Simulation summary

formula & system & method & remark & Gibbs free energy at 25 °C of the upper point relative to the lower point (points taken from the ωB97M-V barrier) [kJ/mol] \\
\hline
the aqueous oxidation of the Si-Ge bond of SiH(GeH3)(OH)-GeH3 (a cluster model of SiGe) by H2O2 with F⁻ & 3 further explicit waters, etchant at 1 mol/L, its parts already together, multistep oxidation & B3LYP-D4/C-PCM & this method missed its lab check; ωB97M-V's barriers for Ge and SiGe are far above those from measured etch rates & 63.0 \\
Si-Ge oxidation in SiH(GeH$_3$)(OH)-GeH$_3$ (cluster model for SiGe) by peroxyethanoic acid with added HF, aqueous & 3 further explicit waters, etchant at 1 mol/L, its parts already together, multistep oxidation & B3LYP-D4/C-PCM & this method missed its lab check; ωB97M-V's barriers for Ge and SiGe are far above those from measured etch rates & 66.6 \\
Ti-O bond breaking by HF$_2$⁻(aq) in TiO$_2$ modeled as a Ti(OH)$_3$-OTi(OH)$_3$ cluster & 3 further explicit waters, etchant at 1 mol/L, a path on which the metal first binds the new group & B3LYP-D4/C-PCM & this method missed its lab check; the metal has fewer neighbors than in many solids, so may react far more easily than its film; the metal may hold too few waters; ωB97M-V's barriers on metals are below measured ones; forms with a further bridge, which can be much lower, were left out & 50.3 \\
In-P bond breaking by OH⁻(aq) in InP modeled as an In(OH)$_2$(H$_2$O)-PH$_2$ cluster & 4 further explicit waters, etchant at 1 mol/L, hydrolysis & B3LYP-D4/C-PCM & this method missed its lab check; the metal has fewer neighbors than in many solids, so may react far more easily than its film; the metal may hold too few waters; ωB97M-V's barriers on metals are below measured ones & 124.3 \\
acidic Ge–Si hydrolysis (cluster: GeH$_3$-SiH$_3$, model for: SiGe, etchant: aq. H$_3$O⁺) & 3 further explicit waters, etchant at 1 mol/L, direct path with no adduct & B3LYP-D4/C-PCM & this method missed its lab check; ωB97M-V's barriers for Ge and SiGe are far above those from measured etch rates & 206.2 \\
acidic Si–O hydrolysis (cluster: SiF$_3$-OSi(OH)$_3$, model for: SiO$_2$, etchant: aq. H$_3$O⁺) & 2 further explicit waters, etchant at 1 mol/L, associative path & B3LYP-D4/C-PCM & this method missed its lab check; probably too high, as the hydronium must stay beside the bond & 78.0 \\
H$_2$O$_2$-induced Ge–Ge bond oxidation in a GeH$_2$(GeH$_3$)-GeH$_3$ cluster modeling elemental Ge under aqueous conditions & 4 further explicit waters, etchant at 1 mol/L, one-step oxidation & B3LYP-D4/C-PCM & this method missed its lab check; ωB97M-V's barriers for Ge and SiGe are far above those from measured etch rates & 154.7 \\
Si-O bond cleavage in Si(CF$_3$)(OH)$_2$-OSiH$_3$ by OH⁻ in water (cluster model of a low-k film or silane monolayer) & 3 further explicit waters, etchant at 1 mol/L, associative path & B3LYP-D4/C-PCM & this method missed its lab check & 62.0 \\
acid-mediated (H$_3$O⁺) hydrolytic scission of the Si–O bond in aqueous SiF$_3$-OZr(OH)$_3$ (a molecular model of zirconium silicate) & 3 further explicit waters, etchant at 1 mol/L, associative path & B3LYP-D4/C-PCM & this method missed its lab check; the metal has fewer neighbors than in many solids, so may react far more easily than its film; the metal may hold too few waters; forms with a further bridge, which can be much lower, were left out & 58.4 \\
aqueous cleavage of the Si-C bond of SiF3-CH=CH2 (a cluster model of a low-k film, as made or after a plasma) by F⁻ & 3 further explicit waters, etchant at 1 mol/L, associative path & B3LYP-D4/C-PCM & this method missed its lab check & 122.5 \\
aqueous hydrolysis of the Si-O bond of Si(NH$_2$)$_2$(OH)-OSiH$_3$ (SiON cluster model) assisted by H$_3$PO$_4$ & 3 further explicit waters, etchant at 1 mol/L, associative path & B3LYP-D4/C-PCM & this method missed its lab check; probably overstates the barrier, as another protonated group would leave first & 53.0 \\
Si(OH)$_3$-NH$_2$ + H$_3$PO$_4$ reaction in water (Si–N bond breaking, silicon nitride cluster model) & no further explicit waters, etchant at 1 mol/L, associative path & B3LYP-D4/C-PCM & this method missed its lab check; ωB97M-V's Si-N barriers are far below those from measured etch rates & 18.3 \\